hafnium diboride (HfB2) (P6/mmm) by DFT (r2SCAN) -> energy of formation -1.09 eV/atom; vs measured: formation enthalpy = -80 kcal/mol (298 K)